DFT results

formula; space group; functional; atomic volume [Å3/atom]
PtAg5; P2/m; MACE-MPA-0 (machine-learned potential); 17.5
rhombohedral Mg₃ZnSe₂Te₂; R3m; PBEsol0; 28.1